We ran r2SCAN+rVV10 on WC-type molybdenum monocarbide and found that its bulk modulus B is 370 GPa.
We ran r2SCAN+rVV10 on bismuth orthotantalate (BiTaO₄) (Pnna) and found that its bulk modulus B is 110 GPa.